Formula, System, Functional, Remark, Result
gaseous Mg(CF3)Cl, name: chloro(trifluoromethyl)magnesium, ωB97M-V//ωB97X-D3(BJ), -, "E(cation, optimized) − E(cation, neutral geometry) -1.10 eV; E(anion, optimized) − E(anion, neutral geometry) -0.70 eV"
gaseous RuF3(NH2), name: amidotrifluororuthenium, ωB97M-V//ωB97X-D3(BJ), a ground state's spin is unsure; spin-contaminated, "E(cation, optimized) − E(cation, neutral geometry) -0.84 eV"
gaseous OH, name: hydroxyl radical, ωB97M-V//ωB97X-D3(BJ), -, "E(cation, optimized) − E(cation, neutral geometry) -0.07 eV; E(anion, optimized) − E(anion, neutral geometry) 0.00 eV"
gaseous BCl(OH), name: chloro(hydroxo)boron, ωB97M-V//ωB97X-D3(BJ), -, "E(cation, optimized) − E(cation, neutral geometry) -1.63 eV; E⁻(R_anion) − E⁻(R_neutral) for an anion made of weakly interacting fragments -1.39 eV"
gaseous AlH3(NHMe2), name: (dimethylamine)trihydridoaluminium, ωB97M-V//ωB97X-D3(BJ), -, "E(cation, optimized) − E(cation, neutral geometry) -1.10 eV"
gaseous MoCp2H2, name: bis(cyclopentadienyl)dihydridomolybdenum, ωB97M-V//ωB97X-D3(BJ), -, "E(cation, optimized) − E(cation, neutral geometry) -0.19 eV"
gaseous LuBr3, name: lutetium tribromide, ωB97M-V//ωB97X-D3(BJ), -, "E(cation, optimized) − E(cation, neutral geometry) -0.71 eV; E(anion, optimized) − E(anion, neutral geometry) -0.11 eV"
gaseous SiBr2I2, name: dibromodiiodosilane, ωB97M-V//ωB97X-D3(BJ), -, "ΔE for cation relaxation from the neutral equilibrium structure to a rearranged structure -0.50 eV; E(anion, optimized) − E(anion, neutral geometry) -1.08 eV"